Calculated properties

r²SCAN run on tetragonal Au5SiSb (space group #123), neutral Sb self-interstitial, simulation box of 28 atoms finished: maximum atomic displacement in the host lattice = 0.314 Å
r²SCAN run on hexagonal Ta2BP (space group #194), neutral P self-interstitial, simulation box of 32 atoms finished: maximum atomic displacement in the host lattice = 2.847 Å